When an O atom (bonded to 1 In, 1 Ga and 2 Zn at 1.90 to 2.17 Å) (the lower in coupling of 2 such) in amorphous-phase InGaZnO4 (defect-free, quenched sample 5) is calculated with r²SCAN (remark: such values missed their lab check; a learned potential made the glass), the ¹⁷O QCC (C_Q) is -2.93 MHz and the ηQ is 0.56.